Simulation summary

We ran r²SCAN on a (010) slab of Pd2AsTe (space group P21/c, no. 14) (9.7 Å film) and found that its electronic density of states near the Fermi level (within about 0.2 eV) is 0.544 states/eV per atom.

We ran optB88-vdW on Sc2Pt4AlGe (space group Amm2, no. 38) and found that its electronic density of states near the Fermi level (within about 0.2 eV) is 0.291 states/eV per atom.

When a (010) slab of MnB4 (space group Pnnm, no. 58) (8.0 Å film) is calculated with mBEEF (remark: doubtful), the vacuum work function is 5.97 eV.

When the (10-10) surface of Pd2AuCuSn4 (space group P-3m1) (10.7 Å film) is calculated with r²SCAN, the vacuum work function is 4.36 eV.